Formula	Space group	Case	Method	Remark	⁶⁹Ga isotropic hyperfine coupling [MHz]	Axial hyperfine coupling constant b of ⁶⁹Ga (with A∥ = a + 2b) [MHz]
wurtzite GaN	P63mc	Pt on Ga's site, charge -1, spin 1, about C3v symmetry, nucleus: Ga with 4 N at 1.90 to 1.96 Å, 3.42 Å from the atom with the most spin, mean of 3 alike	PBEsol on HSE06 geometries	the isotropic part lacks core polarization	-15.7	0.62